Computed values

Compound & Symmetry & Theory & Volume [Å³ per atom] \\
\hline
GaAl4P2Sb3 & Imm2 & MACE-MPA-0 (machine-learned potential) & 26 \\